interstitial H at the Σ5 (310)[001] symmetric tilt grain boundary in diamond-cubic Si, charge state 0, one solute atom per 0.94 nm²
functional: HSE06
remark: not checked against measurements
segregation energy from an interstitial site in bulk Si (negative if bound) (most stable site): -0.53 eV